ZrHf4Co (space group P4/mmm), +2.4% uniaxial strain along [001]
functional: PBEsol
electronic density of states near the Fermi level (within about 0.2 eV): 1.065 states/eV per atom
strain energy Es: 3.061 meV/atom
axial stress under uniaxial loading (tensile positive): 1.956 GPa

tetragonal Ga₄MoVTa (space group I-4m2)
functional: r2SCAN+SOC
remark: doubtful: the average over energy may be far from the value at the Fermi level itself, and can even change the other way
electronic density of states near the Fermi level (within about 0.2 eV): 0.634 states/eV per atom

Rb2AuTlF6 (space group Fm-3m), on the lattice of Rb2AgTlF6
functional: MN15-L
electronic density of states near the Fermi level (within about 0.2 eV): 0.241 states/eV per atom

tetragonal Ga₅N₃As₂ (space group I4/mmm)
functional: rSCAN
electronic density of states near the Fermi level (within about 0.2 eV): 0.311 states/eV per atom